Calculated properties

Compound	Symmetry	Theory	High-frequency dielectric constant ε∞ (r2SCAN)
tetragonal CaSiN2	I-42d, no. 122	r2SCAN	4.64